Calculated properties

trigonal indium protactinium oxide InPa2O6 (#164); r²SCAN+rVV10; bulk modulus K: 125 GPa
MgF2 (P2/m); r²SCAN+rVV10; bulk modulus K: 54 GPa; vs experimental value: MgF2 (rutile, P42/mnm): bulk modulus 99.57 GPa (polycrystal, 298 K, isothermal, ultrasonic pulse)
monoclinic cesium titanium oxide CsTi3O6 (#12); DFT-r2SCAN; bulk modulus K: 78 GPa
tetragonal Sn3O4F4 (#115); r²SCAN+rVV10; bulk modulus K: 92 GPa